Computed values

At the transition-state theory on rev-vdW-DF2//r2SCAN+rVV10 level, HfCl4 adsorbed on a full inhibitor layer of thiophene (bound by thiophene → C4H3S* + ½ H2; 4.7 per nm²) on bare Cu(111) (1.48 nm² cell, gas at 10 Pa) (remark: not checked against measurements; with estimated vibrations) shows a log10 of the equilibrium fractional coverage by the intact molecule at 250 °C, ignoring reactions of -10.0. According to transition-state theory on rev-vdW-DF2//r2SCAN+rVV10, tris(methylcyclopentadienyl)yttrium adsorbed on a full inhibitor layer of (dimethylamino)trimethylsilane (bound by SiMe3(NMe2) → SiC5H14N* + ½ H2; 2.0 per nm²), less one molecule per cell, on bare tungsten(110) (1.48 nm² periodic slab, gas held at 10 Pa) (remark: not checked against measurements; with estimated vibrations) has a log10 of the equilibrium fractional coverage by the intact molecule at 250 °C, ignoring reactions of 0.0. According to transition-state theory on rev-vdW-DF2//r2SCAN+rVV10, MoO2Cl2 adsorbed on a full inhibitor layer of iodoethane (bound by EtI → C2H5* + I*; 1.7 per nm²) on bare TiN(100) (1.78 nm² cell, gas at 10 Pa) (remark: not checked against measurements; with estimated vibrations) has a log10 of the equilibrium fractional coverage by the intact molecule at 400 °C, ignoring reactions of 0.0. According to transition-state theory on ωB97M-V//r2SCAN+rVV10, H2 adsorbed on a full inhibitor layer of butanoic acid (bound by nPrCOOH + OH* → C4H7O2* + H2O; 3.4 per nm²) on amorphous SiO2 with 4.1 OH per nm² (1.45 nm² cell, gas at 10 Pa) (remark: r2SCAN+rVV10 missed its lab check on layers' densities and losses; one patch of a glass that a learned potential made; the slab has a lower form) has a log10 of the equilibrium fractional coverage by the intact molecule at 250 °C, ignoring reactions of -7.2. According to transition-state theory on optB88-vdW//r2SCAN+rVV10, Co(CO)3(NO) adsorbed on bare Ru(0001) (1.01 nm² cell, gas at 10 Pa) (remark: not checked against measurements) has a log10 of the equilibrium fractional coverage by the intact molecule at 250 °C, ignoring reactions of 0.0. According to transition-state theory on optB88-vdW//r2SCAN+rVV10, trimethylindium adsorbed on a full inhibitor layer of aniline (bound by aniline + OH* → C6H6N* + H2O; 4.2 per nm²), less one molecule per cell, on a-HfO2 with a surface OH coverage of 6.7 per nm² (1.19 nm² periodic slab, gas held at 10 Pa) (remark: not checked against measurements; one patch of a glass that a learned potential made; with estimated vibrations) has a log10 of the equilibrium fractional coverage by the intact molecule at 250 °C, ignoring reactions of -4.7. At the transition-state theory on optB88-vdW//r2SCAN+rVV10 level, HfCl4 adsorbed on a full inhibitor layer of phenol (bound by phenol → C6H5O* + H*; 1.7 per nm²) on amorphous Si3N4 with 4.3 NH2 and 4.3 NH per nm² (1.16 nm² cell, gas at 10 Pa) (remark: not checked against measurements; one patch of a glass that a learned potential made; the slab has a lower form; with estimated vibrations) shows a log10 of the equilibrium fractional coverage by the intact molecule at 250 °C, ignoring reactions of 0.0. According to transition-state theory on r2SCAN+rVV10, HfCl4 adsorbed on a full inhibitor layer of butanethiol (bound by BuSH → C4H9S* + ½ H2; 5.0 per nm²) on Mo(110), with half a layer of O in threefold hollows (2×1) (1.82 nm² cell, gas at 10 Pa) (remark: not checked against measurements; with estimated vibrations) has a log10 of the equilibrium fractional coverage by the intact molecule at 250 °C, ignoring reactions of -8.6.